Calculated properties

Compound & Symmetry & Case & Functional & Remark & Result \\
\hline
Cd2 S5 Te2 Zn5 & R3m & Cl atom occupying a S lattice site (site 1 of 5), site fraction 1/15 & r²SCAN+D3(BJ)-ATM & doubtful & net spin magnetisation per cell 0.333 μB; highest spin magnetic moment among all atomic sites 0.020 μB \\
hcp Fe & P63/mmc & Cu substituting for Fe, 1 in 36 & r2SCAN meta-GGA & doubtful: the cells may be in different spin or electronic states, so their differences needn't come from the stated change & net spin magnetisation per cell 90.64 μB \\
H2 S1 Se1 Y2 & P$\bar{3}$m1 & neutral Y vacancy, 24-atom supercell & DFT-LDA & doubtful: the moment doesn't fit the electron count, so bands are partly filled on this k-mesh & net spin magnetisation per cell 1.886 μB; highest spin magnetic moment among all atomic sites 0.112 μB \\
Cl1 H1 S1 Zr1 & R3m & neutral Cl self-interstitial, 28-atom supercell & rev-vdW-DF2 & doubtful & net spin magnetisation per cell 0.323 μB; highest spin magnetic moment among all atomic sites 0.070 μB \\
CrMoF6 & R-3 & neutral Mo-on-Cr antisite, 32-atom cell & r²SCAN+rVV10 & - & net spin magnetisation per cell 24 μB; highest spin magnetic moment among all atomic sites 2.626 μB \\
delafossite CuAlO2 & R-3m & Ti substituting for Al, 1 in 16 & r2SCAN meta-GGA & - & net spin magnetisation per cell 1 μB \\
rocksalt calcia & - & Au atom occupying a Ca lattice site, site fraction 1/16 & WC & - & net spin magnetisation per cell 1 μB; highest spin magnetic moment among all atomic sites 0.403 μB \\
NaGdSe2 & R-3m & S substituting for Se, 12.5% S & PBEsol+SOC & doubtful & net spin magnetisation per cell 27.82 μB; highest spin magnetic moment among all atomic sites 6.731 μB; maximum absolute site-resolved orbital moment m$_{orb}$ 0.043 μB \\
zincblende beryllium polonide & F$\bar{4}$3m & neutral Po self-interstitial, 32-atom supercell & r2SCAN meta-GGA & - & net spin magnetisation per cell 2 μB; highest spin magnetic moment among all atomic sites 0.423 μB \\
Ag1 F11 Fe1 Zr2 & C2/m & Sc atom occupying a Zr lattice site, site fraction 1/4 & WC & - & net spin magnetisation per cell 9 μB; highest spin magnetic moment among all atomic sites 3.960 μB \\
N3 Ti2 Zr1 & P$\bar{3}$m1 & Mn atom occupying a Ti lattice site (site 1 of 2), doped with 25% manganese & HISS & - & net spin magnetisation per cell 0.794 μB; highest spin magnetic moment among all atomic sites 0.975 μB \\
Ag1 F6 Ge1 Tl1 & F$\bar{4}$3m & B atom occupying a Ge lattice site, site fraction 1/4 & GGA-PBEsol & doubtful & net spin magnetisation per cell 0.315 μB; highest spin magnetic moment among all atomic sites 0.072 μB \\
Al1 As1 In1 Sb1 & R3m & neutral As vacancy (next to 3 Al and 1 In), 32-atom supercell & GGA-PBEsol & doubtful & net spin magnetisation per cell 0.317 μB; highest spin magnetic moment among all atomic sites 0.026 μB \\
fergusonite gadolinium niobate & - & P atom occupying an O lattice site (3-fold site), site fraction 1/16 & r2SCAN meta-GGA & doubtful: the run may have ended in a false, metastable or unconverged electronic or spin state & net spin magnetisation per cell 29 μB \\
Ge1 N1 O2 & Pm & Ga atom occupying a Ge lattice site (site 2 of 2), site fraction 1/8 & TM & - & net spin magnetisation per cell 1 μB; highest spin magnetic moment among all atomic sites 0.330 μB \\
Cl6 Re1 Tl2 & Fm$\bar{3}$m & Pb atom occupying a Tl lattice site, site fraction 1/8 & DFT-LDA & not the ground state & net spin magnetisation per cell 11 μB; highest spin magnetic moment among all atomic sites 1.986 μB \\
Ge1 Se3 Sr1 & C2/m & neutral Sr vacancy, 30-atom supercell & DFT-LDA & doubtful & net spin magnetisation per cell 0.310 μB; highest spin magnetic moment among all atomic sites 0.050 μB \\
Mg1 O3 V1 & Cmcm & Ni atom occupying a vanadium lattice site, site fraction 1/6 & vdW-DF & doubtful: the moment doesn't fit the electron count, so bands are partly filled on this k-mesh & net spin magnetisation per cell 6.527 μB; highest spin magnetic moment among all atomic sites 1.738 μB \\
BaSr2GaO4F & I4/mcm & P substituting for O, 1 in 16 & vdW-DF & - & net spin magnetisation per cell 1 μB; highest spin magnetic moment among all atomic sites 0.525 μB \\
Al1 N3 Si1 Zn1 & P1 & Pb atom occupying an Al lattice site, site fraction 1/6 & vdW-DF2 & - & net spin magnetisation per cell 0.997 μB; highest spin magnetic moment among all atomic sites 0.199 μB \\
AsO$_{2}$ (arsenic dioxide) & - & Br atom occupying an O lattice site (site 1 of 3) in a sheet, site fraction 1/16 & DFT-LDA & - & net spin magnetisation per cell 1 μB; highest spin magnetic moment among all atomic sites 0.315 μB \\
TiMo2TaS8 & P-6m2 & Re substituting for Mo, 1 in 6 & rVV10 & doubtful & net spin magnetisation per cell 0.355 μB \\
Fr2 O4 Ta1 Tl1 & Imm2 & neutral Ta vacancy, 32-atom supercell & optB88-vdW & doubtful: the moment doesn't fit the electron count, so bands are partly filled on this k-mesh & net spin magnetisation per cell 3.409 μB; highest spin magnetic moment among all atomic sites 0.660 μB \\
Li$_{2}$TiO$_{3}$ (lithium metatitanate) & C2/c & neutral Li-on-Ti antisite, 36-atom supercell & DFT-LDA & - & net spin magnetisation per cell 3 μB; highest spin magnetic moment among all atomic sites 0.361 μB \\
Al3 Ga4 N7 & R3m & C atom occupying a N lattice site (site 7 of 7), doped with 4.76% carbon & mBEEF & doubtful & net spin magnetisation per cell 0.120 μB; highest spin magnetic moment among all atomic sites 0.033 μB \\
Cd1 Ga4 O7 & C2/c & neutral Ga vacancy (site 2 of 2), 24-atom supercell & r²SCAN+D3(BJ)-ATM & - & net spin magnetisation per cell 3 μB; highest spin magnetic moment among all atomic sites 0.789 μB \\
Co$_{2}$B$_{2}$O$_{5}$ (cobalt pyroborate) & P$\bar{1}$ & Cr atom occupying a Co lattice site (site 2 of 2), site fraction 1/8 & r2SCAN meta-GGA & - & net spin magnetisation per cell 23 μB \\
C1 Mn3 Sn1 & Pm$\bar{3}$m & P atom occupying a C lattice site, site fraction 1/8 & GGA-PBEsol & doubtful & net spin magnetisation per cell 24.44 μB \\
Ba1 Br2 Hg1 O2 Pb1 & Cm & Li atom occupying a Hg lattice site, site fraction 1/4 & r²SCAN+rVV10 & - & net spin magnetisation per cell 1 μB; highest spin magnetic moment among all atomic sites 0.220 μB \\
GaAl5P2As4 & P3m1 & neutral Al vacancy (site 4 of 5), 48-atom cell & GGA-PBEsol & doubtful: the moment doesn't fit the electron count, so bands are partly filled on this k-mesh & net spin magnetisation per cell 0.778 μB; highest spin magnetic moment among all atomic sites 0.157 μB \\
Ba1 O6 Rh1 Sb1 & P312 & S atom occupying an O lattice site, doped with 5.56% sulfur & TASK & - & net spin magnetisation per cell 6 μB; highest spin magnetic moment among all atomic sites 1.157 μB \\
Al2 Ga1 P3 & P3m1 & neutral Al-on-P antisite (site 2 of 6), 48-atom supercell & PBEsol+D3(BJ) & doubtful & net spin magnetisation per cell 0.219 μB; highest spin magnetic moment among all atomic sites 0.021 μB \\